DFT results

| formula | symmetry | system | theory | remark | result |
|---|---|---|---|---|---|
| alpha-quartz silica | #154 | Tc-on-Si substitution (Tc_Si), charge +2, spin 1/2, about C2 symmetry, nucleus: Si with 4 O at 1.58 to 1.73 Å, 3.26 Å from the atom with the most spin, mean of 2 alike | PBEsol on HSE06 geometries | - | spin density integrated over the atom's Voronoi cell 0.005 electrons |
| gas-phase reaction BH2I → BHI + H | - | - | a collision-limit estimate on ωB97M(2)//PBE0-D3(BJ) with Lindemann falloff | not checked against measurements | upper bound on the rate constant as log10(k/s⁻¹), 300 °C, 100 Pa N2 -27.5 |
| baddeleyite-type hafnium oxide | - | Mo-on-Hf substitution (Mo_Hf), overall spin moment 2 μB when the defect charge is -2, 1 μB when it is -3 | DD-r2SCAN + one-dimensional multiphonon theory with HSE06 coupling | one charge is never the lowest (negative U); the carrier changes its orbital on the way; from an extrapolated curve; such values missed their lab check badly, and real capture can be far faster | σn(T = 300 K) for direct multiphonon capture of an electron at a defect of charge -2 5.9e-22 cm² |
| adsorbate-free wurtzite-type ZnO(10-10) | - | surface Zn atom (bonded to 3 O, and to N of the adsorbate; level with the adsorbate-free surface's top heavy atom; Zn-O 1.94 to 2.06 Å, Zn-adsorbate N 2.03 Å) beside the adsorbed product of the step Hf(NMe2)4 → Hf(NMe2)3* + NMe2*, coverage 0.75 × 10¹⁴ cm⁻² | r2SCAN ΔSCF on r2SCAN+rVV10 geometries | its lab check passed, but had no case like this; its calibration, in a metal, may not carry over; the product may have lower forms | Zn 2p3/2 BE (vs. E_vac of the adsorbate-free surface, one-point calibration to experiment) 1026.57 eV |
| dissociative electron ionisation of an isolated RuFCl molecule giving neutral RuF, Cl⁺ and 2 outgoing electrons | - | - | ωB97M-V//ωB97X-D3(BJ) | not checked against measurements | thermochemical threshold at 0 K 17.10 eV |
| amorphous gallium zinc oxide with an atomic Ga:Zn ratio of 1:5 | - | Ga atom (bonded to 4 O; 3.05 Å from the defect) at interstitial H (charge -1; as a hydroxyl; nearest metals Zn at 2.2 Å, Ga at 2.3 Å, Zn at 2.5 Å, Zn at 2.6 Å and Zn at 2.7 Å) | DFT (r2SCAN) | such values missed their lab check; a learned potential made the glass; metals trap two of the electrons, and in HSE06 such forms are almost never as stable as charge +1; includes a lasting rearrangement of the glass | gallium-71 quadrupolar coupling C_Q 14.0 MHz; EFG asymmetry parameter η 0.46 |
| Al-doped HfO2/SiO2/Si(001) | - | mean line of the regular O atoms inside the amorphous SiO2 on the channel's lower face in a stack | PBEsol ΔSCF on HSE06 geometries | one small model of the interface; includes this model's interface dipole | ΔEB(O 1s) relative to the average inside the amorphous SiO2 on the upper channel face 0.11 eV |
| solid Ga2(tBu)4(C2H4N)2 (C2H4N has SMILES [CH-]=NC) | - | molecular crystal, space group P21/c, 2 formula units per primitive cell | rev-vdW-DF2 | - | average gallium–carbon bond length 2.031 Å; average gallium–nitrogen bond length 2.053 Å; closest intermolecular H···H contact 2.21 Å; smallest intermolecular C–H separation 3.02 Å; closest intermolecular C···C contact 3.66 Å |
| reaction 3 MoO2Br2(g) → Mo(s) + 2 MoOBr3(g) + 2 O2(g) | - | - | CCSD(T) with measured sublimation enthalpies | - | reaction enthalpy at 298 K 9.38 eV |
| bare Ru(0001) slab | - | reaction [C5H6O2]H* + Hf(OtBu)4 → [C5H6O2]Hf(OtBu)3* + tBuOH (Hf(OtBu)4 = tetrakis(tert-butoxo)hafnium) at a full inhibitor layer of acetylacetone (enol) (bound by Hacac → C5H7O2* + ½ H2; 2.5 per nm²), less one molecule per cell,, 1.57 nm² supercell | r2SCAN+rVV10 | not checked against measurements; an unconfirmed saddle | energy of the transition state with respect to the separated reactants -0.50 eV; activation barrier relative to the adsorbed state 0.79 eV |
| wurtzite AlN with Ca on 16.7% of the cation sites and V on 8.33% of the cation sites | - | stress-free, one quasi-random Al36Ca8V4N48 cell | r2SCAN+rVV10 | - | mean Bader net atomic charge on aluminum 2.49 e; mean Bader net atomic charge on calcium 1.43 e; mean Bader net atomic charge on vanadium 1.97 e; mean Bader net atomic charge on nitrogen -2.27 e |
| (100) face of Si0.5Ge0.5 with a dimer reconstruction of 2×1 periodicity and one chemisorbed hydrogen per dimer atom | - | recoil ejection of SiH from the surface, kick 25° from the outward normal at a random open azimuth to the group SiH as a whole, which has 3 Si-Ge bonds to the surface and whose Si lies 1.47 Å below the highest atom, 1.22 nm² cell at 0 K, one trajectory after a recoil of 8.095 eV | r2SCAN molecular dynamics | - | magnetic moment summed over the atomic spheres of the SiH at 138.88 fs 0.26 μB; magnetic moment summed over the atomic spheres of the SiH at 178.57 fs 0.26 μB |
| gaseous MnO3Cl | - | name: chlorotrioxomanganese | CCSD(T)//ωB97X-D3(BJ) | not checked against measurements; spin-contaminated | E(neutral) − E(anion) at the anion's equilibrium geometry 4.13 eV |
| Ge-doped t-ZrO2 (P42/nmc, 18.8% Ge on cation sites) | - | fully relaxed, single Zr26Ge6O64 SQS | r2SCAN+rVV10 | this method missed its lab check; the monoclinic phase is strongly distorted | relative energy with respect to the monoclinic phase -23.4 meV per formula unit |
| reactant complex of the gas-phase abstraction Cu(dmap)2 + H → Cu(CH3N(CH2)CH2CH(CH3)O)(dmap) + H2 | - | singlet; dmap: 1-dimethylamino-2-propoxide | ωB97M-V//ωB97X-D3(BJ) | not checked against measurements | enthalpy relative to the separated reactants at 298 K -69.3 kJ mol⁻¹ |
| amorphous InGaZnO4 of low density (5.53 g/cm³) | - | O atom (bonded to 1 In, 2 Ga and 1 Zn; 3.70 Å from the defect) at interstitial H (charge +1; as a hydroxyl; nearest metals In at 2.6 Å, In at 2.6 Å, In at 2.7 Å, Ga at 2.8 Å and Ga at 2.8 Å) | DFT (r2SCAN) | not checked against measurements; a learned potential made the glass; includes a lasting rearrangement of the glass; without the cell's charged background, about 0.2 eV higher per unit of positive charge; with the core hole its sign may differ | initial-state O 1s core-level shift (CLS) from the mean O binding energy in the defect-free film 1.17 eV; ΔEB(O 1s, initial state) with respect to the same site in the defect-free cell 0.02 eV |